First-principles data

r²SCAN+rVV10 predicts that a vacuum-separated Hf0.5Zr0.5O2 (101) slab containing 8 cation planes and constructed from the non-centrosymmetric orthorhombic structure (space group Pca2_1) (c-axis polarization, plane-by-plane Hf/Zr alternation, top and bottom each with 1 NH in place of O per 37 Å² cell) (remark: not checked against measurements; sensitive to the arrangement of H; the k-mesh can miss a band edge) has an ionisation energy of the positively polarised face of 4.69 eV, an E_vac − E_VBM at the negative polar surface of 6.28 eV, an electron affinity of the positive polar surface of 1.75 eV, an Eea (negatively polarised face) of 3.35 eV and a calculated E_gap (counting any surface states) of 2.9 eV.